First-principles data

We ran r2SCAN with HSE06 band edges on Co on Ga's site in Ga3AlP4 (P-43m) (an ordered alloy) (remark: this method missed its lab check on levels) and found that its zero phonon line (electron capture at charge 0) is 1.69 eV, its relaxation energy (electron capture at charge 0) is 0.27 eV, its mean phonon energy (electron capture at charge 0) is 36 meV, its lower bound on the Huang Rhys factor (electron capture at charge 0) is 7.5, its classical barrier to nonradiative capture (electron capture at charge 0) is 1.83 eV and its emission width at 300 K (electron capture at charge 0) is 0.30 eV.

We ran HSE06 on a vanadium atom occupying a Si lattice site in 4H-SiC (4H polytype, charge 0, spin 1/2, on the quasi-cubic site of Si, about Cs symmetry, nucleus: Si with 4 C at 1.87 to 1.89 Å, 3.09 Å from the atom with the most spin, mean of 2 alike, the higher in isotropic coupling's size of 2 such) and found that its net spin on the atom (in its Voronoi cell) is 0.007 electrons, its net s spin on the atom (in its PAW sphere) is 0.003 electrons and its net p spin on the atom (in its PAW sphere) is 0.004 electrons.

When the gas-phase oxidative addition Rh(hfac)(CO) + N2H4 → Rh(hfac)(NH2)2(CO) (hfac: hexafluoroacetylacetonate) is calculated with PBE0-D3(BJ)//ωB97X-D3(BJ) (remark: the same calculation in ωB97M-V missed its lab check on transition metals' reaction enthalpies), the reaction enthalpy at 298 K is -117.0 kJ/mol.

We ran rev-vdW-DF2 on a bilayer of α-In2Se3-type Ga2Te3 (fourfold side up) on α-In2Se3-type Ga2Te3 (fourfold side down) in AbBcA BaCcB stacking (sites lettered from the bottom, anions in capitals) (remark: not checked against measurements; rough, as the gap is nearly or fully closed; a layer's own planes slip at some shifts, so it may keep its form only by symmetry) and found that its electrostatic potential step (vacuum above minus below) is 14.6 mV, its interlayer shear mode of rigid layers is 12.4 cm-1, its interlayer breathing mode of rigid layers is 20.5 cm-1 and its mean electrostatic potential at the upper layer's atoms minus the lower's is 5.5 mV.

When an O atom (bonded to 2 In and 1 Zn; to 3 In and 1 Zn without the defect; 2.86 Å from the defect) at an O vacancy (charge +2; the missing O was bonded to 3 In; nearest metals In at 2.0 Å, In at 2.3 Å, Zn at 3.3 Å, In at 3.3 Å and In at 3.6 Å) in amorphous In-Zn-O with In:Zn = 2:1 is calculated with LAK on r2SCAN geometries (remark: such values missed their lab check; a learned potential made the glass; the structure isn't a minimum in HSE06; includes a lasting rearrangement of the glass; the sign means little, as η is near 1), the quadrupole coupling C_Q of ¹⁷O is 3.07 MHz.

When the •Si≡Si3 defect near the HfSiO4/Si(001) interface (0.6 Å into the Si from interface 1, the upper (001) face of Si against HfSiO4, total charge 0, reaction: Si-H → bare Si + H on a nearby anion) is calculated with HSE06 + transition-state theory with a kT/h prefactor (remark: one path at one site in one model; this method missed its lab check), the log10 of the zero-point-corrected forward rate per second (at 125 °C) is -10.5 and the log10 of the zero-point-corrected forward rate per second (at 400 °C) is -0.7.

When a bilayer of SnSSe (Se-Sn-S from the bottom) on GaSe in AbbA AbC stacking (sites lettered from the bottom, anions in capitals, strained to a common lattice) is calculated with LDA (remark: not checked against measurements), the energy relative to AbbA BcA stacking is 65.74 meV per unit cell, the interlayer spacing between the facing atomic planes is 3.743 Å and the electrostatic potential step (vacuum above minus below) is -364.0 mV.

We ran LAK with a full core hole on r2SCAN geometries on an O atom (neighbours Zn at 2.05 Å (which has 4 O), Zn at 2.08 Å (4 O), In at 2.10 Å (5 O), In at 2.16 Å (4 O); 2.46 Å from the defect) at an O vacancy (charge +2; the missing O was bonded to 3 In and 1 Zn; nearest metals In at 2.5 Å, In at 2.6 Å, Zn at 2.7 Å, In at 2.9 Å and In at 3.4 Å) in amorphous In-Ga-Zn oxide (In:Ga:Zn = 3:1:1) (1 eV broadening, energy scale calibrated to ZnO's measured peak) (remark: such values missed their lab check; a learned potential made the glass) and found that its onset of the O K-edge absorption (where the cross-section reaches 0.25 Mb) is 531.66 eV, its centroid of the O K-edge absorption (over 528 to 548 eV) is 538.43 eV, its peak energy of the O K-edge absorption (1st of 3 peaks) is 533.5 eV, its peak energy of the O K-edge absorption (2nd of 3 peaks) is 538.3 eV and its peak energy of the O K-edge absorption (3rd of 3 peaks) is 545.8 eV.

We ran r2SCAN+rVV10 on pristine rutile GeO2(110) after adsorption of 3.7 HF/nm² (1.07 nm² cell) (remark: sensitive to the slab's thickness) and found that its mean Bader charge before the modification (surface Ge bonded to 1 F of the added atoms) is 2.53 e, its mean Bader charge after the modification (surface Ge bonded to 1 F of the added atoms) is 2.62 e, its mean length of the intact back bonds to O before the modification (surface Ge bonded to 1 F of the added atoms) is 1.852 Å and its mean length of the intact back bonds to O after the modification (surface Ge bonded to 1 F of the added atoms) is 1.903 Å.

We ran r2SCAN ΔSCF on r2SCAN+rVV10 geometries on an O atom (bonded to H and C, and to Al of the surface; donating an H bond to O) of intact adsorbed acetic acid on (1-102) face of alpha-phase Al2O3, hydroxylated to 4.1 terminally bound and 4.1 bridge-bonded OH per nm² (coverage 0.82 per nm²) (remark: a bond of the surface opens) and found that its core-level O 1s binding energy (from the vacuum level of the adsorbate-free surface, calibrated to one measured line) is 537.70 eV, its core-level O 1s binding-energy shift (relative to the substrate's own line) is 1.88 eV, its initial-state part of the O 1s shift (relative to the substrate's own line) is 1.55 eV and its final-state (screening) part of the O 1s shift (relative to the substrate's own line) is 0.33 eV.

We ran HSE06//r2SCAN+rVV10 on diamond(100)-(2×1), with one H on each dimer atom, after replacing 1.0 H per nm² by Br (1.01 nm² cell) (remark: r2SCAN+rVV10 missed its lab check on level shifts) and found that its shift of the vacuum level from the unmodified surface (against the potential deep in the slab) is 0.48 eV.

We ran HSE06-D3(BJ)//r2SCAN+rVV10 with a ωB97M-V cluster correction on the reaction O-Sn(tBu)(NMe2)2* + NH3 → O-Sn(tBu)(NH2)(NMe2)* + HNMe2 (co-reactant's ligand exchange; following O-H* + Sn(tBu)(NMe2)3 → O-Sn(tBu)(NMe2)2* + HNMe2; the grafted Sn is bonded to one O of the surface) on OH-terminated α-cristobalite SiO2(101) with 4.9 OH nm⁻² as single silanols (1.63 nm² cell) (remark: not checked against measurements) and found that its adsorption energy before reaction (negative if bound) is -0.67 eV, its reaction energy (from the separated reactants to the separated products) is -0.02 eV, its reaction energy (from the separated reactants to the adsorbed products, before desorption) is -0.42 eV and its desorption energy of the gaseous product is 0.40 eV.